First-principles data

compound, symmetry, system, theory, surface energy [J/m2]
orthorhombic PtNiAl₂(100) surface, #31, 6.2 Å slab, PET-OMat-S (machine-learned potential), 1.56